ωB97M-V//ωB97X-D3(BJ) run on gas-phase dissociative ionization e⁻ + SiMe3F → SiMe2F⁺ + CH3 + 2 e⁻ (remark: not checked against measurements) finished: thermochemical threshold energy at 0 K = 10.72 eV
r2SCAN-D4//ωB97X-D3(BJ) run on dissociative attachment process e + TaH2F2 → F + TaH2F⁻ in the gas phase (remark: not checked against measurements; a ground state's spin is unsure) finished: thermochemical threshold energy at 0 K = 5.97 eV
PBE0-D3(BJ)//ωB97X-D3(BJ) run on the gas-phase dissociative ionization e⁻ + SbHF → SbH + F⁺ + 2 e⁻ (remark: not checked against measurements) finished: thermochemical threshold energy at 0 K = 21.53 eV
B2GP-PLYP-D3(BJ)//ωB97X-D3(BJ) run on gas-phase dissociative electron attachment e⁻ + Ru(iPrCp) → Ru⁻ + iPrCp (remark: not checked against measurements; an atom's spin-orbit lowering may be too small) finished: thermochemical threshold energy at 0 K = 2.60 eV